Calculated properties

With r²SCAN, we obtain for BaEu3Ti4O10 (I4/mmm) a net moment of 1.17 μB per atom. With r²SCAN, we obtain for tellurium-site selenium (next to 2 Mg and 2 Zn) in monoclinic MgZn3STe3 (#6) (1 out of 12) a lattice constant a of 7.303 Å, a lattice constant b of 4.227 Å, a lattice constant c of 7.367 Å, a mean distance from the doped site to its 4 nearest neighbours of 2.517 Å and a change in volume per atom of -1.490 %.